bare wurtzite ZnO(10-10), surface O atom (bonded to 3 Zn, and to In of the adsorbate; 0.1 Å above the adsorbate-free surface's top heavy atom; one of 2 alike) beside the adsorbed product of the step InMe3 → InMe2* + Me*, coverage 0.75 per nm²; r2SCAN+rVV10 (remark: the product may have lower forms); minimum O–Zn bond length: 1.95 Å; maximum bond distance r$_{max}$(O–Zn): 2.06 Å; surface–adsorbate O–In bond length: 2.21 Å